Simulation summary

anti-CdCl2-type Cs2O [R-3m], +2.4% biaxial strain in the (0001) plane, other dimensions held
functional: r2SCAN+D3(BJ)
remark: without LO-TO splitting
top optical phonon: 266 cm⁻¹